Simulation summary

crystal & theory & shortest interatomic distance across the interface [angstrom] & interface dipole [eV] \\
\hline
face-centered cubic Au(100)/tetragonal BiOI(001) & r2SCAN+rVV10 & 3.06 & 0.619 \\